First-principles data

Formula & Symmetry & Method & Result \\
\hline
cubic Ag$_{3}$Ga$_{8}$ & Pm$\bar{3}$m & r²SCAN & small-sphere absorption in water over the 400–700 nm range 8.3 μm²/μm³; small-sphere absorption in water over the 700–1350 nm range 1.7 μm²/μm³ \\
trigonal Mg$_{2}$ZrRh$_{3}$ & P$\bar{3}$m1 & r²SCAN & small-sphere absorption in water over the 400–700 nm range 17 μm²/μm³; small-sphere absorption in water over the 700–1350 nm range 5.2 μm²/μm³ \\
Ca6Pt5 & Immm & r²SCAN & minimum Ca–Pt interatomic distance 2.99 Å \\
ZrNbCr4 & F-43m & r²SCAN & ħω_p (intraband, unscreened) 4.39 eV; lowest plasmon energy 10.38 eV; absorptance averaged over the solar spectrum in the opaque limit 37 %; visible transmittance T$_{vis}$ at a film thickness of 10 nm 9 %; average interband ε₂ between 800 and 2500 nm 35 \\
monoclinic ZrP$_{2}$Se & Pm & r2SCAN+rVV10 & E$_{form}$ -0.92 eV/atom \\
rhombohedral Ca$_{3}$Ni$_{2}$Al$_{7}$ & R$\bar{3}$m & r²SCAN & density of electronic states at ε$_{F}$ 0.49 per eV per atom \\
monoclinic C$_{8}$H$_{2}$Cu$_{2}$N$_{12}$O & C2/c & r2SCAN+rVV10 & CBM effective mass 5.10 m₀ \\
orthorhombic ZnBeTe$_{2}$ & Pmn2$_{1}$ & r2SCAN+rVV10 & number of 3d electrons per zinc atom in filled states 10; centre of gravity of the occupied Zn 3d states with respect to the top of the valence band -7.03 eV; number of 5s electrons per tellurium atom in filled states 1.6; centre of gravity of the occupied Te 5s states with respect to the top of the valence band -11.33 eV; number of 5p electrons per tellurium atom in filled states 4.6; centre of gravity of the occupied Te 5p states with respect to the top of the valence band -2.75 eV \\